First-principles data

## tetragonal Ti2CO2 [No. 119], +2% uniaxial deformation along [100]
PBEsol results
ΔE vs. the undeformed cell: 2.684 meV per atom
tension-positive uniaxial stress: 3.308 GPa

## half-Heusler TiCoSb [No. 216], (111) in-plane biaxial strain of -3%
PBEsol results
ΔE vs. the undeformed cell: 26.71 meV per atom
mean biaxial stress (tension positive): -8.766 GPa

## orthorhombic HfTiSi4 [No. 38], (010) in-plane biaxial strain of -0.5%
PET-OMAD-S (machine-learned potential) results
ΔE vs. the undeformed cell: 0.510 meV per atom
mean biaxial stress (tension positive): -1.096 GPa

## trigonal Zn6SeS2Te3 [No. 157], (0001) in-plane biaxial strain of -0.8%
PET-OMat-S (machine-learned potential) results
ΔE vs. the undeformed cell: 1.106 meV per atom
mean biaxial stress (tension positive): -0.885 GPa

## monoclinic AlInGa2Sb4 [No. 6], (001) in-plane biaxial strain of +0.8%
PET-OMAD-S (machine-learned potential) results
ΔE vs. the undeformed cell: 1.130 meV per atom
mean biaxial stress (tension positive): 0.747 GPa

## monoclinic Cd2Sn4S3Se3 [No. 10], under biaxial strain of +3% in the (100) plane, other dimensions fixed
PET-OMAD-S (machine-learned potential) results
ΔE vs. the undeformed cell: 16.04 meV per atom
mean biaxial stress (tension positive): 3.373 GPa

## tetragonal Pb4SnSe5 [No. 139], under biaxial strain of +2% in the (001) plane, other dimensions fixed
GFN1-xTB (tight binding) results
ΔE vs. the undeformed cell: 17.04 meV per atom
mean biaxial stress (tension positive): 5.231 GPa

## tetragonal SnSi3Ge4 [No. 121], shear strain of +3.6% between the [001] and [110] directions
r2SCAN results
ΔE vs. the undeformed cell: 6.214 meV per atom
tangential stress: 2.411 GPa

## orthorhombic BaTiO3, (001) in-plane biaxial strain of -2.4%
PET-MAD-S 1.6 (machine-learned potential) results
ΔE vs. the undeformed cell: 16.42 meV per atom
mean biaxial stress (tension positive): -8.836 GPa

## rhombohedral CuAlTi2O6 [No. 146], -1% uniaxial deformation along [1-100]
PBE results
ΔE vs. the undeformed cell: 0.713 meV per atom
tension-positive uniaxial stress: -2.238 GPa

## MoSe2, nanosheet, isotropic in-plane strain of +0.5%
RPBE results
ΔE vs. the undeformed cell: 0.597 meV per atom
mean in-plane stress (σxx + σyy)/2 (negative in compression): 0.592 N/m

## orthorhombic SnSiGe2 [No. 42], under biaxial strain of +3% in the (001) plane, other dimensions fixed
PET-OMAD-S (machine-learned potential) results
ΔE vs. the undeformed cell: 17.91 meV per atom
mean biaxial stress (tension positive): 3.390 GPa

## monoclinic Al2TaNbO8 [No. 8], -4.5% uniaxial deformation along [010]
PBEsol results
ΔE vs. the undeformed cell: 23.25 meV per atom
tension-positive uniaxial stress: -13.78 GPa

## β-quartz SiO2, +1% uniaxial deformation along [1-100]
r2SCAN results
ΔE vs. the undeformed cell: 0.496 meV per atom
tension-positive uniaxial stress: 1.339 GPa

## cubic LaFe4P12 [No. 204], (001) in-plane biaxial strain of -0.5%
PBEsol results
ΔE vs. the undeformed cell: 0.896 meV per atom
mean biaxial stress (tension positive): -2.060 GPa

## monoclinic CuGaW2O8 [No. 3], (100) in-plane biaxial strain of -1.5%
PBEsol results
ΔE vs. the undeformed cell: 4.487 meV per atom
mean biaxial stress (tension positive): -4.239 GPa

## spinel HgCr2S4, -2% uniaxial deformation along [110]
PET-OMat-S (machine-learned potential) results
ΔE vs. the undeformed cell: 2.143 meV per atom
tension-positive uniaxial stress: -1.764 GPa

## Pb11Bi [Pmm2], +1.6% uniaxial strain along [001]
SCAN results
remark: doubtful: the k-mesh, or the interpolation on it, may be too coarse
ΔE vs. the undeformed cell: 1.338 meV per atom
tension-positive uniaxial stress: 0.836 GPa

## orthorhombic Co3NiSi8 [No. 47], under uniaxial strain of +4.5% in the [100] direction, other dimensions fixed
PBE results
remark: doubtful
ΔE vs. the undeformed cell: 21.77 meV per atom

## CdZnSe2 [R3m], +4.5% biaxial strain in the (0001) plane
PBE+D3(BJ) results
remark: doubtful: it includes the strain energy of another functional's geometry
ΔE vs. the undeformed cell: 25.88 meV per atom

## rhombohedral BiSbTe3 [No. 160], shear strain of +1.5% between the [11-20] and [1-100] directions
LDA results
ΔE vs. the undeformed cell: 0.732 meV per atom
tangential stress: 0.483 GPa

## Ba2HfTe4 [I4/mmm], +0.8% biaxial strain in the (001) plane
PBEsol results
ΔE vs. the undeformed cell: 1.202 meV per atom
mean biaxial stress (tension positive): 0.690 GPa

## orthorhombic TaNbN2 [No. 44], (001) in-plane biaxial strain of +2.4%
PET-OMat-S (machine-learned potential) results
ΔE vs. the undeformed cell: 27.87 meV per atom
mean biaxial stress (tension positive): 16.12 GPa

## tetragonal NaYBi6 [No. 123], (001) in-plane biaxial strain of -3%
PET-OMAD-S (machine-learned potential) results
ΔE vs. the undeformed cell: 6.226 meV per atom
mean biaxial stress (tension positive): -1.173 GPa

## rhombohedral InGaAl3As5 [No. 160], (0001) in-plane biaxial strain of -0.75%
GFN1-xTB (tight binding) results
ΔE vs. the undeformed cell: 0.959 meV per atom
mean biaxial stress (tension positive): -0.897 GPa

## orthorhombic Cu5NiSn2 [No. 38], (010) in-plane biaxial strain of -3%
r2SCAN results
remark: doubtful
ΔE vs. the undeformed cell: 11.51 meV per atom

## 27R-SiC, +3.6% uniaxial deformation along [1-100]
CHGNet 0.3.0 (machine-learned potential) results
ΔE vs. the undeformed cell: 7.189 meV per atom
tension-positive uniaxial stress: 6.397 GPa

## AgAl [Pmmn], -1.2% biaxial strain in the (010) plane
r2SCAN results
remark: doubtful: it includes the strain energy of another functional's geometry
ΔE vs. the undeformed cell: -1.450 meV per atom

## monoclinic AlGaV2Se8 [No. 5], (001) in-plane biaxial strain of +0.75%
CHGNet 0.3.0 (machine-learned potential) results
ΔE vs. the undeformed cell: 0.156 meV per atom
mean biaxial stress (tension positive): 0.113 GPa

## rhombohedral K2ClBr [No. 166], (0001) in-plane biaxial strain of -3%
MACE-MPA-0+D3(BJ) (machine-learned potential) results
ΔE vs. the undeformed cell: 4.783 meV per atom
mean biaxial stress (tension positive): -0.794 GPa

## trigonal Pb2SnNb3O9 [No. 164], under uniaxial strain of +2% in the [11-20] direction, other dimensions fixed
PET-OMAD-S (machine-learned potential) results
ΔE vs. the undeformed cell: 4.030 meV per atom
tension-positive uniaxial stress: 4.845 GPa

## orthorhombic GaB3N2P2 [No. 44], (010) in-plane biaxial strain of +0.8%
MACE-MPA-0+D3(BJ) (machine-learned potential) results
remark: doubtful: it relaxed to a cell whose proportions differ from the given one's by over 8%
ΔE vs. the undeformed cell: 2.096 meV per atom
mean biaxial stress (tension positive): 3.387 GPa